We ran r2SCAN on Na5Ni2Sn5As6 [P3m1] and found that its net magnetic moment is 0.00 μB/atom. We ran r2SCAN on Ba2FeRuO6 [Fm-3m] and found that its net magnetic moment is 0.00 μB/atom. We ran r2SCAN on LuY2Mg3Cu3 [Amm2] and found that its net magnetic moment is 0.00 μB/atom. When Cs4CoO2I [Cmmm] is calculated with r2SCAN, the net magnetic moment is 0.00 μB/atom.